| compound | system | functional | remark | potential energy (relative to the slab at rest and the projectile far away) [eV] |
|---|---|---|---|---|
| monolayer of WSe2 | one impact of a neutral 25 eV Ar atom, incident along the normal, aimed at a point 0.1 Å from the highest W atom, on a line that passes 1.84 Å from Se at the top and 1.87 Å from Se at the top, slab at 0 K, at the moment of the greatest force on the projectile | r²SCAN | not checked against measurements; one trajectory, not a mean | 17.21 |